Calculated properties

r²SCAN+rVV10 gives Li2Se4SiZn [I-42m] (face: (0 0 1)) (remark: with most of the surface rearranged) an area fraction of {001} facets in the Wulff shape of 9 %.

r²SCAN+rVV10 gives Al2AsSb [P-4m2] an area fraction of {001} facets in the Wulff shape of 0.0 %.

r2SCAN gives DyAsTe [P4/nmm] (face: (0 0 1)) an area fraction of {001} facets in the Wulff shape of 50 %.

r²SCAN+rVV10 gives Ba2HHg2Nd2 [I-4] (face: (0 0 1)) (remark: with most of the surface rearranged) an area fraction of {001} facets in the Wulff shape of 41 %.

r²SCAN+U predicts that Mg7NiO8 [P4/mmm] has an area fraction of {001} facets in the Wulff shape of 34 %.

PBEsol gives Ba6CsO18Ru4Ti [P-3m1] (face: (0 0 1)) an area fraction of {001} facets in the Wulff shape of 59 %.

r²SCAN+rVV10 predicts that Ti3P-type GeTa3 has an area fraction of {001} facets in the Wulff shape of 4 %.

r2SCAN gives BLi2Ni2 [P4/mbm] (face: (0 0 1)) (remark: with most of the surface rearranged) an area fraction of {001} facets in the Wulff shape of 49 %.